First-principles data

DFT (r2SCAN) predicts that tetragonal Ca$_{2}$Pd$_{4}$ZnSb$_{3}$ (P$\bar{4}$m2) has a volume-normalised absorption cross-section of a small spherical particle in water over 400–700 nm of 30 μm²/μm³ and a volume-normalised absorption cross-section of a small spherical particle in water over 700–1350 nm of 7.0 μm²/μm³.
DFT (r2SCAN) gives Y2Ir3PtSi4 (P-4m2) a volume-normalised absorption cross-section of a small spherical particle in water over 400–700 nm of 21 μm²/μm³ and a volume-normalised absorption cross-section of a small spherical particle in water over 700–1350 nm of 5.8 μm²/μm³.
DFT (r2SCAN) predicts that tetragonal Ca$_{5}$In$_{2}$Sn (I4/mcm) has a nearest-neighbour spacing d(In–In) of 2.84 angstrom, a nearest-neighbour bond length d(Ca–In) of 3.21 angstrom and a nearest-neighbour bond length d(Ca–Sn) of 3.47 angstrom.
r²SCAN+rVV10 shifted to the HSE06 gap gives monoclinic SnGe$_{2}$F$_{6}$ (C2/c) a direct absorption onset at α = 1 μm⁻¹ of 4.98 eV, a computed absorption onset relative to the band gap of 0.38 eV, a direct absorption onset at α = 10 μm⁻¹ of 5.34 eV, a direct absorption coefficient at 589 nm of 0.00 per μm and an ideal solar cell efficiency η (thickness L = 0.5 μm, direct absorption) of 0.0 %.
r²SCAN+rVV10 gives triclinic C$_{18}$H$_{14}$N$_{2}$O$_{4}$ (P$\bar{1}$) an elastic constant C$_{24}$ of -26.2 GPa, an elastic constant C$_{25}$ of 20.7 GPa, an elastic constant C$_{26}$ of -35.8 GPa, an elastic constant C$_{34}$ of -3.8 GPa, an elastic constant C$_{35}$ of 4.3 GPa and an elastic constant C$_{36}$ of -5.2 GPa.
r²SCAN+rVV10 predicts that orthorhombic NaBr$_{3}$ (Pnma) has an energy above the convex hull of 57 meV/atom, a cohesive energy of 2.24 eV/atom and a D$_{calc}$ of 3.48 g/cc.
DFT (r2SCAN) gives Sc5CoCu4 (P4/mmm) a number of 3d electrons per scandium atom in filled states of 2.0, an E$_{F}$-referenced center of mass of the occupied Sc 3d partial DOS of -1.88 eV, a number of 3d electrons per cobalt atom in filled states of 7.9, an E$_{F}$-referenced center of mass of the occupied Co 3d partial DOS of -1.92 eV, a number of 3d electrons per copper atom in filled states of 9.7 and an E$_{F}$-referenced center of mass of the occupied Cu 3d partial DOS of -3.37 eV.
r²SCAN+rVV10 predicts that Y8CN3 (R-3m) has a ρλ along the worst axis of 419 ×10⁻¹⁶ Ω m².